ZrInAl2 (space group I4/mmm), (112) surface by r²SCAN -> surface energy 1.22 J/m2
RhSnCl5 (space group P21), (10-2) surface by r²SCAN -> surface energy 0.03 J/m2
BaAcSiO3N (space group Pnma), (101) surface by r²SCAN -> surface energy 0.99 J/m2
LiTa3Os4 (space group I41/amd), (102) surface by r²SCAN -> surface energy 3.06 J/m2